K10Cd4Si4S17 (R3c) / r2SCAN+rVV10 / magnetization M: 0.00 μB/atom
Ba6Pt2TlBi (Amm2) / r2SCAN+rVV10 / magnetization M: 0.00 μB/atom
Sb2O3F3 (R32) / r2SCAN / magnetization M: 0.00 μB/atom
TiTaV2O5N (P1) / r2SCAN+U / magnetization M: 0.00 μB/atom
La3Sb2Te3 (I4/mmm) / r2SCAN+rVV10 / magnetization M: 0.00 μB/atom
BaLa2O2 (I4/mmm) / r2SCAN / magnetization M: 0.00 μB/atom
V2MoO6 (P42/mnm) / r2SCAN / magnetization M: 0.44 μB/atom
Sr2CuTaO6 (C2/m) / r2SCAN+U / magnetization M: 0.00 μB/atom
Sr3Ti3O8 (Pmmm) / r2SCAN (remark: the magnetic order is undecided) / magnetization M: 0.03 μB/atom
Ga2Te5 (P4/nnc) / r2SCAN+rVV10 / magnetization M: 0.00 μB/atom
Sr2Mg4InGa3N8 (P2/m) / r2SCAN / magnetization M: 0.00 μB/atom
LiTiVN3 (Imm2) / PBEsol / magnetization M: 0.00 μB/atom
MgNbN2 (I4_1/amd) / r2SCAN / magnetization M: 0.00 μB/atom
YCdZn2P3 (Cmc21) / r2SCAN+rVV10 / magnetization M: 0.00 μB/atom
Pt3Sn2S2 (R-3m) / r2SCAN / magnetization M: 0.00 μB/atom
KSbTe (P2_1/m) / r2SCAN+rVV10 / magnetization M: 0.00 μB/atom